Simulation summary

1. 211 MAX phase AlNb2C, point defect Sn_Al, 25% Sn: PBEsol+DMFT maximum PM-phase persistent d-shell moment 0.083 Bohr magnetons, maximum equal-time d-shell moment 1.703 Bohr magnetons
2. GaInNi6 (P4/mmm): PBEsol+DMFT maximum PM-phase persistent d-shell moment 0.217 Bohr magnetons, maximum equal-time d-shell moment 1.024 Bohr magnetons